Calculated properties

When NiRuSe4 [P21/c] is calculated with r²SCAN, the enthalpy of formation is -0.4 eV/atom.